Calculated properties

aqueous [Ce(C6H8N3O2)(H2O)7]²⁺, tricapped trigonal prismatic, doublet, ligand bound by 1 amine N and 1 carboxyl O, protonated at ring N; ligand, in any protonation state: L-histidinate
functional: B3LYP-D4/C-PCM with no outer waters
largest harmonic vibrational wave number ν̃: 3842 cm-1